Calculated properties

post-reactive complex in the gas-phase reaction of TaH3(CH3O)2 with H2 to give TaH4(CH3O) and CH3OH, spin singlet / ωB97X-D3(BJ) / entropy minus the summed entropies of the isolated reactants, all at 1 bar and 298 K -114.4 J/(mol K) / Hirshfeld fragment charge (first reactant) -0.02 e